Simulation summary

crystal, symmetry, case, functional, electron effective mass [electron masses]
Ga2SeS, -, 2D slab, DFT (LDA), 0.45
cadmium magnesium fluoride (CdMg3F8), "C2/m, monoclinic", -, revPBE+D3(BJ), 0.58
indium aluminum oxide (InAlO3), "R-3, rhombohedral", -, DFT-PBEsol, 0.27
SnSi3O8, "C2/m, monoclinic", -, DFT-PBE, 0.35